Simulation summary

crystal; symmetry; system; theory; result
PbSiC2; Pmm2; -; rev-vdW-DF2; volume 15.8 Å³ per atom
Mg2NiCd2Zn; F222; -; vdW-DF2; D(E) averaged from about 0.4 eV below to about 0.4 eV above EF 0.340 states/eV per atom
RuNiAl2; Cmmm; +3% uniaxial strain along [100]; DFT-PBE; theoretical Eg 0.00 eV
In2Te3; -; sheet, on the lattice of Sb2Te3; DFT-PBEsol; work function φ 5.44 eV
VNiSi; F-43m; -; DFT-PBEsol; lowest zone-centre optic mode frequency (negative when imaginary) 282.6 1/cm
InScO3; P63/mmc; -; DFT-PBE; electron effective mass m* 0.30 m0
Tl2InBi3 intermetallic; P-3m1; -; DFT-PBEsol; volume 29.4 Å³ per atom
ordered Cd0.2Hg0.8Se; I-4m2; -; MACE-MPA-0+D3(BJ) (machine-learned potential); ΔHf -0.27 eV atom⁻¹
HfSnS4; Imma; -; DFT-PBE; volume 24.2 Å³ per atom
ZrSi2O6; C222; -1% uniaxial deformation along [010]; rigid-ion Morse (force field); "ΔE vs. the undeformed cell 0.319 meV/atom; uniaxial stress σ (positive in tension) -0.551 GPa"
strontium zirconium tin oxide (Sr2ZrSnO6); I4/m; biaxial ε∥ = +0.75%, (001) plane; rSCAN; electron effective mass m* 0.52 m0
lithium tin carbide (Li2Sn2C3); R3m; external pressure of 6 GPa; PBE+D3; volume 13.4 Å³ per atom
Bi3SbTe6; R3m; -; rev-vdW-DF2; volume 34.3 Å³ per atom
BiSbTe3; R3m; -; PBE+D3(BJ); "a-axis lattice constant 4.328 Å; c 30.08 Å; crystal density 7.284 g/cm^3; ⟨dNN⟩ 3.063 Å"
ordered In0.75Al0.25P; Pmmm; -; DFT (LDA); D(E) averaged from about 0.2 eV below to about 0.2 eV above EF 0.318 states/eV per atom
C14 Laves phase ZrRu2; -; -; AM05; ΔHf -0.36 eV atom⁻¹